Computed values

HfTaVSi6 (space group P2) / HISS / electronic DOS in a window of about ±0.4 eV centered on the Fermi energy 0.202 states/eV per atom
Cu2Sb-type MnAlGe, Sb substitutional on Al, on 1 of 8 sublattice sites / r²SCAN / electronic DOS in a window of about ±0.4 eV centered on the Fermi energy 0.436 states/eV per atom / spin polarization near the Fermi level 4.72 % / total spin moment m_s of the cell 22.25 μ_B / largest atomic spin magnetic moment 3.081 μ_B
InSnGaTe₃ (space group Fmm2) / HSE / calculated energy band gap 0.00 eV
CaRh₃Ga₂ (space group P6/mmm) / r2SCAN+D3(BJ)-ATM / electronic DOS in a window of about ±0.4 eV centered on the Fermi energy 0.528 states/eV per atom
HoVO₄(100) (space group I4₁/amd), 3.6 Å slab / rev-vdW-DF2+U / largest atomic spin magnetic moment 3.940 μ_B
Mg2Sc6N (space group Fm-3m), (111) surface, 5.2 Å film / r²SCAN / work function 3.89 eV
PtNi₄Cu₄ (space group I4/mmm) / GGA-PBEsol / electronic DOS in a window of about ±0.2 eV centered on the Fermi energy 1.106 states/eV per atom / Voigt–Reuss–Hill shear modulus 77.89 GPa / Hill-averaged Young's modulus 207.9 GPa / elastic stiffness c11 335.8 GPa / elastic stiffness c12 110.5 GPa / elastic stiffness c13 181.3 GPa
Nb₂IrCo₃ (space group P6₃/mmc) / MACE-MPA-0 (machine-learned potential) / atomic volume 13.6 A^3/atom
In₄Sn₃O₁₂ (space group P1) / r²SCAN / median optical transition energy 8.905 eV
NbW₃S₆Se₂ (space group P3m1), P substitutional on Se (site 2 of 2), on 1 of 8 sublattice sites / optB88-vdW / electronic DOS in a window of about ±0.4 eV centered on the Fermi energy 0.296 states/eV per atom
MgSc3In (space group Cmcm), (001) surface, 9.3 Å film / vdW-DF3-opt1 / electronic DOS in a window of about ±0.2 eV centered on the Fermi energy 1.386 states/eV per atom
LaNiO6I (space group P312), (11-20) surface, 7.8 Å film / HSE12s / conduction band minimum below the vacuum level 4.73 eV
Zr₂N(101̄0) (space group P3̄m1), 5.6 Å slab / GGA-PBEsol / work function 3.22 eV
HfScMn₄Al₈ (space group P4/mmm) / GGA-PBEsol / magnetization M 0.52 μ_B/atom
CsInVCl6 (space group P312), neutral V interstitial, 27-atom cell / r2SCANh (remark: not the ground state) / calculated widest DOS gap near the Fermi level E_F 0.858 eV / calculated energy gap between occupied and unoccupied states 0.603 eV / total spin moment m_s of the cell 8 μ_B / largest atomic spin magnetic moment 2.568 μ_B
Fe₃Si(0001) (space group P6₃/mmc), 6.1 Å slab / rVV10 / surface energy γ 2.07 J/m^2
LaPtBi (space group P6₃mc), neutral Pt vacancy, vs. pure elements, 54 atoms/cell / BLYP (remark: doubtful: it includes the strain energy of another functional's geometry) / ΔE_f 0.28 eV
RhCo3 (space group P63/mmc), (0001) surface, 6.1 Å film / r²SCAN (remark: doubtful) / magnetization M 1.75 μ_B/atom
YScPd₂ (space group Fm3̄m), neutral antisite Y on the Sc sublattice, vs. pure elements, 32 atoms/cell / r²SCAN / ΔE_f -0.01 eV
Sr₂SnF₈ (space group C2/m), Nb substitutional on Sn, on 1 of 4 sublattice sites / GGA-PBEsol / substitution energy -2.25 eV
Tl₂ZnSnSe₄(100) (space group I4̄2m), 4.0 Å slab / HSE / conduction band minimum below the vacuum level 4.40 eV
BaCu4As2 (space group R-3m) / HISS / electronic DOS in a window of about ±0.2 eV centered on the Fermi energy 0.112 states/eV per atom
CdZn₃S₃Te (space group P3m1), In substitutional on Cd (next to 1 S and 3 Te), on 1 of 6 sublattice sites / GGA-PBEsol / substitution energy 0.85 eV
HfTaCN(112̄0) (space group R3̄m), 7.9 Å slab / HISS (remark: doubtful: it includes the strain energy of another functional's geometry) / surface energy γ 3.39 J/m^2